Task: estimate the r²SCAN result for Re solute in hexagonal zirconium boride ZrB<sub>2</sub> [P6/mmm, No. 191] (Δμ<sub>i</sub> ≤ 0 and vacancy E<sub>f</sub> ≥ 0 as the only bounds on the rich limits, no limits from other compounds) (remark: this method missed its lab check; may not be converged with the cell's size; this route is in doubt).
Answer: equilibrium activation energy of diffusion by Zr vacancies, from its most stable site (Zr-rich) 10.10 eV and equilibrium activation energy of diffusion by Zr vacancies, from its most stable site (B-rich) 6.90 eV

Q: What does RPBE on r2SCAN geometries give for Ir solute in cubic zirconium nitride ZrN [Fm-3m, No. 225] (Δμ<sub>i</sub> ≤ 0 and vacancy E<sub>f</sub> ≥ 0 as the only bounds on the rich limits, no limits from other compounds) (remark: the same calculation in r2SCAN missed its lab check)?
A: The equilibrium activation energy of diffusion by Zr vacancies, from its most stable site (Zr-rich) is 6.16 eV, the equilibrium activation energy of diffusion by N vacancies, from its most stable site (Zr-rich) is 3.07 eV, the equilibrium activation energy of diffusion by Zr vacancies, from its most stable site (N-rich) is 2.29 eV and the equilibrium activation energy of diffusion by N vacancies, from its most stable site (N-rich) is 7.08 eV.